Simulation summary

| crystal | space group | functional | volume per atom [Å^3/atom] |
|---|---|---|---|
| tetragonal Zr3Mn2Au | P4/mmm | DFT (PBEsol) | 16.8 |
| MoCuRu3Ni3 | Pmm2 | vdW-DF2 | 14.0 |